{"formula": "h-BN", "sg": "P63/mmc", "case": "C on N's site next to Mg on B's site, at the measured lattice, charge +1, spin 1/2, about Cs symmetry, nucleus: B with 3 N at 1.44 Å, 1.44 Å from the atom with the most spin, mean of 2 alike", "xc": "DD-PBE0 on HSE06 geometries", "isotropic ¹¹B hyperfine coupling constant [MHz]": -7.97, "b(¹¹B) (A∥ = a + 2b) [MHz]": 4.52, "e²qQ/h for ¹¹B [MHz]": 3.74, "atomic spin population (Voronoi partitioning) [electrons]": 0.006}